DFT results

| Formula | Space group | Method | Direct absorption edge (α = 1 μm⁻¹) [eV] | Computed absorption edge offset above Eg [eV] | Direct absorption edge (α = 10 μm⁻¹) [eV] | Absorption coefficient at 589 nm from direct transitions [per μm] | Limiting efficiency of a 0.5-micrometre-thick solar cell based on the direct absorption spectrum [%] |
|---|---|---|---|---|---|---|---|
| orthorhombic Ba2WO5 | No. 62 | r²SCAN shifted to the HSE06 gap | 4.35 | 0.08 | 4.92 | 0.00 | 0.0 |
| trigonal Cs3Pb2CdBr9 | No. 164 | r²SCAN+rVV10 shifted to the HSE06 gap | 3.13 | 0.30 | 3.28 | 0.00 | 2.8 |